First-principles data

Sn3Ge8C (space group #6), neutral hydrogen at an interstitial site, 24 atoms per supercell by DFT (LDA) -> maximum host-atom displacement 1.436 Å
η-Hf3N2, neutral carbon at an interstitial site, 35 atoms per supercell by DFT-PBE -> maximum host-atom displacement 0.093 Å
HfZrS4 (space group #164), neutral oxygen at an interstitial site, 36 atoms per supercell by PBE+D3(BJ) -> maximum host-atom displacement 0.911 Å
Ge3Si3N8 (space group P-6), neutral H interstitial, 28-atom cell by DFT-PBEsol -> maximum host-atom displacement 0.163 Å
trigonal Te (space group P3121), neutral F interstitial, 27-atom cell by DFT-PBE (remark: doubtful) -> maximum host-atom displacement 0.214 Å
Mg4GeSiO8 (space group #156), neutral oxygen vacancy defect (site 4 of 4), 28 atoms per supercell by DFT-PBEsol -> maximum host-atom displacement 0.269 Å
LiAg3 (space group #194), neutral silver self-interstitial, (0001)-oriented, in-plane biaxial strain of +3%, supercell size 24 atoms by DFT-PBEsol -> maximum host-atom displacement 2.666 Å
PtCoO2 (space group R-3m), neutral H interstitial, 28-atom cell by DFT-PBEsol -> maximum host-atom displacement 0.110 Å